Task: estimate the r²SCAN result for tetragonal TiSnO$_3$.
Answer: highest polar longitudinal optical phonon frequency 917 cm-1